First-principles data

| formula | space group | system | functional | mean atomic volume [A^3/atom] |
|---|---|---|---|---|
| Sc₂Ga₃ | Immm, No. 71 | +0.5% biaxial strain in the (100) plane | PBEsol | 18.4 |
| Ba₆SSe₃Te₂ | C2/m, No. 12 | -0.8% biaxial strain in the (100) plane | r2SCAN | 38.0 |